dissociation of adsorbed CH3CH2I into adsorbed C2H5 and I on Ru(0001) with 1.9 preadsorbed Cp ligands per nm², 1.59 nm² of surface per periodic cell; r2SCAN+rVV10//rev-vdW-DF2 (remark: the same calculation in rev-vdW-DF2 missed its lab check on clean surfaces' barriers; the clean surface's cell may differ in width; further bonds break past the saddle); ΔETS relative to the clean surface (gas-phase reference for both) 0.18 eV
reaction Rh(C2H4)2(acac)* → Rh(CH3C(O)CHC(CH2)O)(C2H4)2* + H* on Rh(211) precovered with 5.6 Al per nm², 1.78 nm² cell, acac: acetylacetonate; RPBE//rev-vdW-DF2 (remark: it binds differently on the clean surface); ΔETS relative to the clean surface (gas-phase reference for both) 0.13 eV
the reaction CH3OH* → CH3O* + H* on Ir(211) precovered with 1.6 (MeCp) per nm², 1.82 nm² cell; rev-vdW-DF2 (remark: this method missed its lab check on clean surfaces' barriers; the clean surface's cell may differ in width); ΔETS relative to the clean surface (gas-phase reference for both) 0.01 eV
the reaction Ru(acac)3* → Ru(acac)2* + acac* on Al-terminated RuAl(100) precovered with 22.3 Ru per nm², 1.61 nm² cell, acac: acetylacetonate; rev-vdW-DF2 (remark: this method missed its lab check on clean surfaces' barriers; the barrier may be too high, as the path starts above the reactants' lowest state; the search may have missed a lower arrangement of the layer; the clean surface's value is doubtful; only an estimate, as no saddle converged; it binds differently on the clean surface); ΔETS relative to the clean surface (gas-phase reference for both) -3.86 eV
dissociation of adsorbed MoOCl4 into MoCl4* and O* on Si-terminated MoSi2(112) (tetragonal phase) bearing 6.5 CH3 per nm², 1.24 nm² of surface per periodic cell; optB88-vdW//rev-vdW-DF2 (remark: the same calculation in rev-vdW-DF2 missed its lab check on clean surfaces' barriers; the layer has a lower arrangement that the search missed; the saddle has no imaginary mode on a rigid slab; the surface itself rearranges; the layer rearranges into a higher form than its reference, and a lower one may exist; may include a further rebuilding of the surface; the clean surface's value is doubtful); ΔETS relative to the clean surface (gas-phase reference for both) 2.51 eV
the reaction Ni(CH2CHCH2)2* → Ni(CH2CHCH2)(CH2CCH2)* + H* on Ni-terminated δ-Ni2Si(100) (axes b < a < c) precovered with 7.6 H per nm², 1.05 nm² cell; r2SCAN+rVV10//rev-vdW-DF2 (remark: the same calculation in rev-vdW-DF2 missed its lab check on clean surfaces' barriers; the layer rearranges into a higher form than its reference, and a lower one may exist; the barrier may be too low, as DFT didn't follow the whole path; it binds differently on the clean surface); ΔETS relative to the clean surface (gas-phase reference for both) 0.72 eV
CH3OH(ads) → CH3(ads) + OH(ads) on Mo(321) at an acac precoverage of 1.8 nm⁻², 1.67 nm² cell, acac: acetylacetonate; r2SCAN+rVV10//rev-vdW-DF2 (remark: the same calculation in rev-vdW-DF2 missed its lab check on clean surfaces' barriers; the layer has a lower arrangement that the search missed; the program warned about an electronic state; the clean surface's cell may differ in width); ΔETS relative to the clean surface (gas-phase reference for both) 0.01 eV
dissociation of SiH2I2* into SiHI2* and H* on the Si-terminated Mo3Si(110) surface precovered with 8.9 Si atoms/nm², 1.35 nm² of surface per periodic cell; RPBE//rev-vdW-DF2 (remark: DFT didn't follow the whole path; it binds differently on the clean surface); ΔETS relative to the clean surface (gas-phase reference for both) 1.55 eV